Simulation summary

## WIr2 (103) surface in Pnma
r2SCAN results
workfunction: 5.02 eV

## MgAu7Al2 in I4/mmm, (103) surface
r2SCAN results
workfunction: 4.78 eV

## ScHf4TaGe4 in P4/m, (110) surface
r2SCAN results
workfunction: 4.18 eV

## La2PtSi3 (10-11) surface in P6/mmm
r2SCAN results
workfunction: 2.91 eV

## Fe2ReAl (211) surface in Fm-3m
r2SCAN results
workfunction: 4.44 eV

## Sc2Rh3Au3 (111) surface in Pmmm
r2SCAN results
workfunction: 4.33 eV

## Pr5Sn3 in P63/mcm, (10-12) surface
r2SCAN results
workfunction: 3.35 eV

## TaFeB3 (010) surface in Cmcm
r2SCAN results
workfunction: 4.29 eV

## TaCoSi (012) surface in Pnma, spin polarization neglected
r2SCAN results
workfunction: 4.38 eV

## TbMn2Ge2 in I4/mmm, (112) surface
r2SCAN results
workfunction: 4.20 eV

## Zr5CuSb3 (21-30) surface in P6_3/mcm
r2SCAN results
workfunction: 3.99 eV

## MoGa2 (301) surface in Fddd
r2SCAN+rVV10 results
workfunction: 4.42 eV

## Ni7AlAs2 (116) surface in I4/mmm, spin polarization neglected
r2SCAN results
workfunction: 4.86 eV

## LaNiGa (011) surface in P2_1/c, spin polarization neglected
r2SCAN results
workfunction: 2.64 eV

## Sc4SiN3 (20-1) surface in C2/m
r2SCAN results
workfunction: 3.22 eV

## B11 TiAg in P4/nmm, (001) surface
r2SCAN results
workfunction: 3.62 eV

## TmNiSn (210) surface in Pnma, spin polarization neglected
r2SCAN+rVV10 results
workfunction: 3.82 eV

## Ti3ZnO in Cmcm, (011) surface
r2SCAN results
workfunction: 3.76 eV

## HfTa2B6 in P6/mmm, (11-26) surface
r2SCAN results
workfunction: 4.11 eV

## delafossite PdRhO2 (10-11) surface
r2SCAN results
workfunction: 5.63 eV

## BaCuSn2 (150) surface in Cmcm
r2SCAN results
workfunction: 3.52 eV

## Cr2Se3 in P-31c, (11-20) surface
r2SCAN results
workfunction: 5.60 eV

## Ni2ZnSi2 (01-11) surface in P-3m1, spin polarization neglected
r2SCAN results
workfunction: 4.62 eV

## PuNi3-type YNi3 (0001) surface
r2SCAN results
workfunction: 3.06 eV

## Li6CuGa2 (10-11) surface in R-3m
r2SCAN results
workfunction: 3.08 eV

## Hf3NbC4 (01-18) surface in R-3m
r2SCAN results
workfunction: 3.72 eV

## Rh2As (210) surface in Fm-3m
r2SCAN results
workfunction: 4.85 eV

## ScCoGe3 in Cmmm, (021) surface, no spin
r2SCAN results
workfunction: 4.17 eV

## Mo2FeB2 in P4/mbm, (211) surface
r2SCAN results
workfunction: 4.48 eV

## Fe4CoAl (11-20) surface in P3m1
r2SCAN results
workfunction: 4.76 eV

## δ-AuSn (10-11) surface
r2SCAN results
workfunction: 4.52 eV

## Nb3Al2 in P4/mbm, (210) surface
r2SCAN results
workfunction: 4.11 eV